Simulation summary

| Crystal | System | Theory | Remark | C_Q(¹⁷O) [MHz] | Electric field gradient asymmetry parameter |
|---|---|---|---|---|---|
| amorphous InGaZnO4 of low density (4.75 g/cm³) | O atom (bonded to 1 In, 1 Ga and 1 Zn; 2.43 Å from the defect) at an O vacancy holding one H (charge -1; as H on metal; the missing O was bonded to 2 In, 1 Ga and 1 Zn; nearest metals Zn at 2.1 Å, Ga at 2.2 Å, In at 2.6 Å, Ga at 3.2 Å and In at 3.2 Å) | DFT (r2SCAN) | such values missed their lab check; a learned potential made the glass; it may ionize in a larger cell; metals trap two of the electrons, and in HSE06 such forms are almost never as stable as charge +1; includes a lasting rearrangement of the glass | 5.05 | 0.80 |